Computed values

Calculations on Ge2Sb2Se2Te3 (space group Cm) with PET-OMat-S (machine-learned potential) yield a formation energy of -0.12 eV per atom. With SevenNet-0 (machine-learned potential), we obtain for VWN2 (space group P-6m2) a formation energy of -0.67 eV per atom. With r2SCAN+D3(BJ), we obtain for Sn3S2Se4 (space group P-3m1) (P-3m1 order with 33% unlike pairs) a formation energy of -0.48 eV per atom. Calculations on In2GaAlAs4 (space group Cm) with PET-MAD-S 1.6+D3(BJ) (machine-learned potential) yield a formation energy of -0.43 eV per atom. With PBE+D3(BJ), we obtain for SnCuO₂ (space group P4mm) a formation energy of -0.79 eV per atom. With PBE, we obtain for Sr₂ZrPbO₆ (space group P4/mmm) a formation energy of -2.45 eV per atom. With PBE, we obtain for Mg₂Zn₂S₃Te (space group P3m1) a formation energy of -0.90 eV per atom. Calculations on CoAu2CdZn4 (space group R-3m) with MACE-MPA-0 (machine-learned potential) yield a formation energy of -0.05 eV per atom. Calculations on W₂IrAg (space group Pmm2) with PBEsol (remark: doubtful: it includes the strain energy of another functional's geometry) yield a formation energy of 0.23 eV per atom. Calculations on Pd₄GeHf (space group P-6m2) with PBE (remark: doubtful: it includes the strain energy of another functional's geometry) yield a formation energy of -0.49 eV per atom. With PBEsol, we obtain for Ga₂AlAs₃ (space group Cc) a formation energy of -0.35 eV per atom. Calculations on PtSTe (space group P-6m2) with MACE-MPA-0 (machine-learned potential) (remark: doubtful: it includes the strain energy of another functional's geometry) yield a formation energy of 0.08 eV per atom. With LDA, we obtain for Pt₆GaPb (space group P4/mmm) (remark: doubtful: it includes the strain energy of another functional's geometry) a formation energy of -0.24 eV per atom. With PBEsol, we obtain for KGaOSe (space group Pmm2) a formation energy of -1.15 eV per atom. With BLYP, we obtain for Ru₄HfTaSi₄ (space group P4/mmm) a formation energy of -0.36 eV per atom. Calculations on WAg (space group Cmmm) with PBEsol (remark: doubtful: it includes the strain energy of another functional's geometry) yield a formation energy of 0.66 eV per atom.